HSE06 hybrid DFT predicts that PtPd2Au (space group P4/mmm) has a formation energy of -0.04 eV/atom. DFT (PBEsol) gives ZrNbAs (space group I4/mmm) a formation energy of -0.91 eV/atom. PET-OMat-S (machine-learned potential) predicts that Ba2Ir (space group P63mc) has a formation energy of -0.06 eV/atom. SevenNet-l3i5 (machine-learned potential) gives YPtSn (space group P63mc) (remark: without LO-TO splitting) a maximum zone-center phonon frequency (no LO-TO splitting) of 169 cm^-1. DFT-LDA gives SrIrRhO6 (space group P312) a density of states N(E) averaged over approximately EF ± 0.2 eV of 0.945 states/eV per atom and a maximum atom-resolved spin moment of 0.001 Bohr magnetons. DFT-LDA predicts that AlGaPSb (space group Pmc21) has an alloy formation enthalpy from the Pmc21 parent compounds Al2PSb and Ga2PSb of 6.284 meV per atom. DFT (PBEsol) predicts that Ga3Al4P3As4 (space group R3m) has a formation energy of -0.43 eV/atom. DFT-LDA predicts that ScNiGe (space group P63mc) (on the lattice of ScNiSn) has a density of states N(E) averaged over approximately EF ± 0.2 eV of 0.815 states/eV per atom.